DFT (LDA) predicts that TiRbSSe (Pmm2) (at the lattice parameters of KTiSSe) has a density of states within about 0.2 eV of the Fermi energy of 0.824 states/eV per atom, a mean Fermi velocity ⟨vF⟩ of 1.499 10⁵ m/s, a spin polarization near EF of 49.62 % and a largest local magnetic moment (spin contribution) of 0.613 μB.
DFT-PBEsol predicts that Ni3CoB2 (Fmm2) has a density of states within about 0.2 eV of the Fermi energy of 0.732 states/eV per atom, a spin polarization near EF of -15.37 % and a largest local magnetic moment (spin contribution) of 0.663 μB.
optB88-vdW predicts that PbNaAs (P4_2/mmc) has a density of states within about 0.2 eV of the Fermi energy of 0.275 states/eV per atom.
DFT-PBEsol gives HgPbSTe (P4/mmm) a density of states within about 0.2 eV of the Fermi energy of 0.353 states/eV per atom.